- rhombohedral GeSiO3 [R-3, No. 148]: DFT-HSE06 theoretical VBM–CBM gap 3.82 eV